Simulation summary

Calculations on a (102)-oriented Mg8MoSn7Sb16 surface in P-4, #81 with r²SCAN+rVV10 (remark: may be polar) yield a surface formation energy of 0.64 J m-2.

Calculations on the (211) surface of Ca3B2N4 in I213 with r2SCAN meta-GGA (remark: may be polar) yield a surface formation energy of 1.09 J m-2.

With r²SCAN+rVV10, we obtain for a (310)-oriented Y5Ag2Sb surface in I4/mcm, #140 a surface formation energy of 1.23 J m-2.

With r2SCAN meta-GGA, we obtain for a (001)-oriented CaLaScHfO6 surface in P2_1, #4 a surface formation energy of 1.29 J m-2.